According to rev-vdW-DF2//r²SCAN+rVV10, H2 adsorbed on a full inhibitor layer of benzaldehyde (bound by benzaldehyde → C7H5O* + ½ H2; 2.0 per nm²) on clean (110) facet of W (1.48 nm² cell) (remark: r2SCAN+rVV10 missed its lab check on layers' densities and losses) has a molecular adsorption energy (negative if bound) of -0.05 eV.
According to r²SCAN+rVV10, the reaction SiHCl3(g) → SiCl3* + H* (dissociative adsorption) at two neighbouring atoms of a step's edge (bare C and bare C) on stepped 4H-SiC(0001) surface with bilayer steps, H-terminated except at the reaction site (2.62 nm² cell) (remark: not checked against measurements) has an adsorption energy before reaction (negative if bound) of -0.35 eV and a reaction energy (from the separated reactants to the product) of -3.24 eV.
At the r²SCAN+SOC level, TiPdSi (Pnma) (r2SCAN structure, axes b < a < c) shows a ballistic conductance per area (across the (001) plane) of 0.0674 ×10¹⁵ S/m², a ballistic conductance per area (across the (100) plane) of 0.0625 ×10¹⁵ S/m², a ballistic conductance per area (across the (010) plane) of 0.0758 ×10¹⁵ S/m², a ballistic conductance per area (across the (110) plane) of 0.0745 ×10¹⁵ S/m², a ballistic conductance per area (across the (101) plane) of 0.0623 ×10¹⁵ S/m² and a ballistic conductance per area (across the (011) plane) of 0.0744 ×10¹⁵ S/m².
According to r²SCAN+rVV10, one CH4 molecule in Si44N62H26 supercell representing amorphous SiN:H with 20 at% H (at one cell's bottleneck, in a ring of 9 Si and 9 N atoms, centred 1.72 Å from the nearest atom of the undisturbed glass, closest contact H to H 1.74 Å, at the transition state) (remark: the glass is a bond-switching model) has a harmonic wavenumber of the guest with the glass held still (7th highest mode) of 1360 cm-1, a harmonic wavenumber of the guest with the glass held still (8th highest mode) of 1350 cm-1, a harmonic wavenumber of the guest with the glass held still (9th highest mode) of 1340 cm-1, a harmonic wavenumber of the guest with the glass held still (10th highest mode) of 650 cm-1, a harmonic wavenumber of the guest with the glass held still (11th highest mode) of 480 cm-1 and a harmonic wavenumber of the guest with the glass held still (12th highest mode) of 460 cm-1.